Within r2SCAN, the Σ7 (41-50) twin boundary in WC-type MoP is found to have a minimum Mo–Mo separation of 2.93 Å, a nearest-neighbour Mo–P spacing (minimum) of 2.34 Å and a minimum P–P separation of 2.81 Å. the Σ9 (114)[1-10] symmetric tilt grain boundary in bcc Mo was studied in r2SCAN, where its minimum Mo–Mo separation equals 2.55 Å. the (214) twin boundary in C11b MoSi2 was studied in r2SCAN, where its minimum Mo–Mo separation equals 2.53 Å, its nearest-neighbour Mo–Si spacing (minimum) equals 2.40 Å and its minimum Si–Si separation equals 2.21 Å.